RPBE ΔSCF on r2SCAN+rVV10 geometries gives a surface Ru atom (bonded to 3 H and 9 Ru, and to Hf of the adsorbate; level with the adsorbate-free surface's top heavy atom) beside reacted Hf(OEt)4 (turned into C8H21HfO4 (with H from the slab, on Ru)) on Ru(0001) fully covered with fcc-site H (coverage 0.63 per nm²) (remark: its lab check passed, but had no case like this; other products may be lower) an EB(Ru 3d5/2) (EF = 0, calibrated to one experimental line) of 279.75 eV and a Ru 3d5/2 chemical shift referenced to the substrate's own Ru 3d5/2 line of -0.24 eV.